NpO (Fm-3m) by PBEsol -> G_VRH 105.9 GPa, Hill-averaged Young's modulus 270.4 GPa, second-order elastic constant C11 468.5 GPa, second-order elastic constant C12 68.23 GPa, second-order elastic constant C44 67.19 GPa, largest local spin magnetic moment μ_spin 2.773 μ_B
CaY8 (I4/mmm) by PET-MAD-S 1.6 (machine-learned potential) -> G_VRH 15.82 GPa, Hill-averaged Young's modulus 40.84 GPa, second-order elastic constant C11 58.06 GPa, second-order elastic constant C12 12.36 GPa, second-order elastic constant C13 26.96 GPa, second-order elastic constant C33 44.26 GPa
SnGe4SiN8 (F-43m) by PBEsol -> G_VRH 142.6 GPa, Hill-averaged Young's modulus 354.9 GPa, second-order elastic constant C11 349.2 GPa, second-order elastic constant C12 172.9 GPa
Hg2CdMgS4 (I-42m) by PET-OMAD-S (machine-learned potential) -> G_VRH 16.51 GPa, Hill-averaged Young's modulus 45.26 GPa, second-order elastic constant C11 71.30 GPa, second-order elastic constant C12 52.67 GPa, second-order elastic constant C13 52.13 GPa, second-order elastic constant C33 68.07 GPa
RuTi3 (Immm) by PET-OMAD-S (machine-learned potential) -> G_VRH 69.47 GPa, Hill-averaged Young's modulus 178.9 GPa, νH 0.287, longitudinal sound velocity vl (polycrystalline) 5.897 km s⁻¹, transverse sound velocity vt of the polycrystalline aggregate 3.222 km s⁻¹, elastic-constant Debye temperature TD 432.1 K
AlGaInP3 (Cc) by PET-OMat-S+D3(BJ) (machine-learned potential) -> G_VRH 41.11 GPa, Hill-averaged Young's modulus 104.8 GPa, νH 0.274, theoretical Vickers hardness (Hv, empirical model) 6.208 GPa, longitudinal sound velocity vl (polycrystalline) 5.850 km s⁻¹, transverse sound velocity vt of the polycrystalline aggregate 3.263 km s⁻¹
NaLiMgCoF6 (R3) by CAM-B3LYP -> G_VRH 38.74 GPa, Hill-averaged Young's modulus 100.3 GPa, second-order elastic constant C11 132.5 GPa, second-order elastic constant C12 55.50 GPa, second-order elastic constant C13 56.54 GPa, second-order elastic constant C33 128.6 GPa
TiCoCu2 (Fmmm) by SevenNet-l3i5 (machine-learned potential) -> G_VRH 34.35 GPa, Hill-averaged Young's modulus 96.07 GPa, second-order elastic constant C11 177.9 GPa, second-order elastic constant C12 169.1 GPa, second-order elastic constant C13 129.3 GPa, second-order elastic constant C33 206.9 GPa
LuYLi2F8 (I-4) by PBEsol -> G_VRH 33.22 GPa, Hill-averaged Young's modulus 88.53 GPa, highest zone-center phonon frequency of the computed cell 471.8 cm⁻¹, E_mix (ref. LiYF4 and LiLuF4, both I41/a) 0.111 meV atom⁻¹, νH 0.332, longitudinal sound velocity vl (polycrystalline) 5.090 km s⁻¹
Zn3Cu2Ni (P-3m1) by PET-OMat-S (machine-learned potential) -> G_VRH 31.46 GPa, Hill-averaged Young's modulus 86.97 GPa, second-order elastic constant C11 208.7 GPa, second-order elastic constant C12 93.78 GPa, second-order elastic constant C13 67.38 GPa, second-order elastic constant C33 232.5 GPa
GaCo4Sc5 (P4/mmm) by PET-OMat-S (machine-learned potential) -> G_VRH 49.06 GPa, Hill-averaged Young's modulus 127.2 GPa, second-order elastic constant C11 172.4 GPa, second-order elastic constant C12 71.57 GPa, second-order elastic constant C13 78.95 GPa, second-order elastic constant C33 138.5 GPa
AlGa3PN2As (Pm) by PET-OMAD-S (machine-learned potential) -> G_VRH 63.54 GPa, Hill-averaged Young's modulus 160.1 GPa, E_mix (ref. Ga3AlP3As and Ga3AlN3As, both Pm) 16.48 meV atom⁻¹, νH 0.260, theoretical Vickers hardness (Hv, empirical model) 9.594 GPa, longitudinal sound velocity vl (polycrystalline) 6.306 km s⁻¹
Bi2ScZr3La4Sb2 (C2) by PET-OMat-S (machine-learned potential) -> G_VRH 28.41 GPa, Hill-averaged Young's modulus 74.25 GPa, highest zone-center phonon frequency of the computed cell 207.9 cm⁻¹, νH 0.307, longitudinal sound velocity vl (polycrystalline) 3.729 km s⁻¹, transverse sound velocity vt of the polycrystalline aggregate 1.970 km s⁻¹
La2Ag2SiSn (P3m1) by PET-OMAD-S (machine-learned potential) -> G_VRH 34.77 GPa, Hill-averaged Young's modulus 90.09 GPa, second-order elastic constant C11 131.4 GPa, second-order elastic constant C12 67.92 GPa, second-order elastic constant C13 50.22 GPa, second-order elastic constant C33 85.25 GPa
Cd8TeSe4S3 (P3m1) by Stillinger-Weber (force field) -> G_VRH 32.59 GPa, Hill-averaged Young's modulus 81.57 GPa, second-order elastic constant C11 99.93 GPa, second-order elastic constant C12 34.38 GPa, second-order elastic constant C13 29.91 GPa, second-order elastic constant C33 104.2 GPa
Ga5In2Sb7 (Cm) by PET-OMat-S (machine-learned potential) -> G_VRH 23.69 GPa, Hill-averaged Young's modulus 59.36 GPa, νH 0.253, theoretical Vickers hardness (Hv, empirical model) 3.576 GPa
FePdOTe (P4/nmm) by CHGNet 0.3.0 (machine-learned potential) (remark: doubtful: it relaxed to a cell whose proportions differ from the given one's by over 8%) -> G_VRH 17.06 GPa, Hill-averaged Young's modulus 47.80 GPa, second-order elastic constant C11 117.7 GPa, second-order elastic constant C12 97.35 GPa, second-order elastic constant C13 53.25 GPa, second-order elastic constant C33 100.6 GPa
In3Y2LaSe6 (C2/m) by PET-OMAD-S (machine-learned potential) -> G_VRH 18.20 GPa, Hill-averaged Young's modulus 47.43 GPa, highest zone-center phonon frequency of the computed cell 182.5 cm⁻¹, E_mix (ref. YInSe2 and LaInSe2, both R-3m) 4.727 meV atom⁻¹, νH 0.303, longitudinal sound velocity vl (polycrystalline) 3.402 km s⁻¹
CoRuTi2Si2 (Pmn2_1) by PET-OMat-S (machine-learned potential) -> G_VRH 80.36 GPa, Hill-averaged Young's modulus 210.3 GPa, νH 0.308, longitudinal sound velocity vl (polycrystalline) 6.823 km s⁻¹, transverse sound velocity vt of the polycrystalline aggregate 3.592 km s⁻¹, elastic-constant Debye temperature TD 497.8 K
Ag2Pt4Se5S (Cm) by PET-OMat-S+D3(BJ) (machine-learned potential) -> G_VRH 25.27 GPa, Hill-averaged Young's modulus 68.25 GPa, highest zone-center phonon frequency of the computed cell 330.2 cm⁻¹, E_mix (ref. Pt2AgSe3 and Pt2AgS3, both P-3m1) 3.280 meV atom⁻¹, νH 0.350, longitudinal sound velocity vl (polycrystalline) 3.304 km s⁻¹
Mg3SSe2 (Cc) by MACE-MPA-0 (machine-learned potential) -> G_VRH 18.02 GPa, Hill-averaged Young's modulus 48.32 GPa, νH 0.341, longitudinal sound velocity vl (polycrystalline) 5.146 km s⁻¹, transverse sound velocity vt of the polycrystalline aggregate 2.531 km s⁻¹, elastic-constant Debye temperature TD 286.1 K
ZnHf3P (Cmcm) by PET-OMAD-S (machine-learned potential) -> G_VRH 52.67 GPa, Hill-averaged Young's modulus 137.9 GPa, highest zone-center phonon frequency of the computed cell 443.4 cm⁻¹, νH 0.310, longitudinal sound velocity vl (polycrystalline) 4.123 km s⁻¹, transverse sound velocity vt of the polycrystalline aggregate 2.165 km s⁻¹
CuRhSe4 (P2/m) by PET-OMat-S (machine-learned potential) -> G_VRH 28.80 GPa, Hill-averaged Young's modulus 71.40 GPa, νH 0.240, longitudinal sound velocity vl (polycrystalline) 3.615 km s⁻¹, transverse sound velocity vt of the polycrystalline aggregate 2.115 km s⁻¹, elastic-constant Debye temperature TD 254.2 K
Mn6NbTa3Ti2 (I4mm) by MACE-MPA-0 (machine-learned potential) -> G_VRH 96.68 GPa, Hill-averaged Young's modulus 255.2 GPa, highest zone-center phonon frequency of the computed cell 285.6 cm⁻¹, E_mix (ref. TiNb2Mn3 and TiTa2Mn3, both P4/mmm) -1.335 meV atom⁻¹, νH 0.320, longitudinal sound velocity vl (polycrystalline) 5.901 km s⁻¹
Cd3ZnSSe2Te (Amm2) by Stillinger-Weber (force field) -> G_VRH 29.29 GPa, Hill-averaged Young's modulus 75.16 GPa, highest zone-center phonon frequency of the computed cell 390.7 cm⁻¹, E_mix (ref. Cd4SSe2Te and Zn4SSe2Te, both Amm2) 42.35 meV atom⁻¹, νH 0.283, longitudinal sound velocity vl (polycrystalline) 4.177 km s⁻¹
Al2Ag2SSe3 (C2) by MACE-MPA-0 (machine-learned potential) -> G_VRH 16.44 GPa, Hill-averaged Young's modulus 44.60 GPa, νH 0.356, longitudinal sound velocity vl (polycrystalline) 4.018 km s⁻¹, transverse sound velocity vt of the polycrystalline aggregate 1.897 km s⁻¹, elastic-constant Debye temperature TD 218.9 K
Ga2Nb3C (P4_132) by PET-OMAD-S (machine-learned potential) -> G_VRH 93.98 GPa, Hill-averaged Young's modulus 240.2 GPa, second-order elastic constant C11 276.1 GPa, second-order elastic constant C12 132.2 GPa, second-order elastic constant C44 112.3 GPa, νH 0.278
AlFeGe (P4/nmm) by PET-OMat-S (machine-learned potential) -> G_VRH 72.25 GPa, Hill-averaged Young's modulus 182.4 GPa, second-order elastic constant C11 226.0 GPa, second-order elastic constant C12 50.69 GPa, second-order elastic constant C13 86.49 GPa, second-order elastic constant C33 263.2 GPa
HfTl2Cl4Br2 (C2/m) by PBEsol -> G_VRH 2.99 GPa, Hill-averaged Young's modulus 8.34 GPa, νH 0.397, longitudinal sound velocity vl (polycrystalline) 1.747 km s⁻¹, transverse sound velocity vt of the polycrystalline aggregate 0.722 km s⁻¹, elastic-constant Debye temperature TD 79.52 K
SrCaSb (I4/mmm) by MACE-MPA-0 (machine-learned potential) -> G_VRH 23.01 GPa, Hill-averaged Young's modulus 56.23 GPa, second-order elastic constant C11 58.27 GPa, second-order elastic constant C12 20.05 GPa, second-order elastic constant C13 17.07 GPa, second-order elastic constant C33 80.33 GPa
CdZn2HgS3Se (P1) by MACE-MPA-0 (machine-learned potential) -> G_VRH 19.23 GPa, Hill-averaged Young's modulus 51.47 GPa, highest zone-center phonon frequency of the computed cell 287.1 cm⁻¹, E_mix (ref. CdZn3S3Se and CdHg3S3Se, both Cm) 12.94 meV atom⁻¹, νH 0.339, longitudinal sound velocity vl (polycrystalline) 3.846 km s⁻¹
SnPtS4 (C2/m) by rev-vdW-DF2 -> G_VRH 27.59 GPa, Hill-averaged Young's modulus 68.50 GPa, νH 0.242